First-principles data

- SrAg3Si (strontium silver silicide) (space group P4/nmm, tetragonal): r²SCAN ΔEf -0.23 eV per atom
- SrIrV2O8 (strontium iridium vanadium oxide) (space group P-3m1, trigonal): r²SCAN ΔEf -2.27 eV per atom
- C7H10N2 (space group P21/c, monoclinic): r2SCAN+rVV10 ΔEf -0.12 eV per atom
- CaIn2I8 (calcium indium iodide) (space group C2/m, monoclinic): r2SCAN+rVV10 ΔEf -0.92 eV per atom
- ZrRhIrZn (space group F-43m): r²SCAN ΔEf -0.80 eV per atom
- Ho3Co2Ge4 (space group C2/m): r²SCAN ΔEf -0.74 eV per atom
- C15H12N4 (space group P-1): r2SCAN+rVV10 ΔEf 0.06 eV per atom
- Sm(IO3)3 (space group P21/c, monoclinic): r²SCAN ΔEf -1.05 eV per atom; vs experiment: Sm(IO3)3 (phase not stated): formation enthalpy = -330 kcal/mol, or -1.1 eV/atom (298 K)
- Fe5B2P (space group I4/mcm): r²SCAN ΔEf -0.30 eV per atom
- CsEuMnO3 (cesium europium manganese oxide) (space group Cmcm, orthorhombic): r2SCAN+U ΔEf -2.31 eV per atom
- C6H18N2O6S2Zn (space group C2/c, monoclinic): r2SCAN+rVV10 ΔEf -0.57 eV per atom
- YRu2BC (space group Cmcm, orthorhombic): r²SCAN ΔEf -0.40 eV per atom
- CsTl2Sb (cesium thallium antimonide) (space group Cmcm, orthorhombic): r2SCAN+rVV10 ΔEf -0.32 eV per atom
- BSe (space group R3m, rhombohedral): r2SCAN+rVV10 ΔEf -0.21 eV per atom
- LiY2NbO6 (lithium yttrium niobium oxide) (space group P21/c, monoclinic): r²SCAN ΔEf -3.34 eV per atom
- KCa2CeBr8 (potassium calcium cerium bromide) (space group P2/m, monoclinic): r2SCAN+U ΔEf -2.20 eV per atom